Compound	Space group	Case	Functional	Total magnesium spin population [electrons]	Total sodium spin population [electrons]	Total oxygen spin population [electrons]
magnesium oxide	No. 225	vacancy–Na complex (V_Mg–Na_Mg), charge -1, spin 1, approx. C2v	HSE	-0.02	0.00	2.02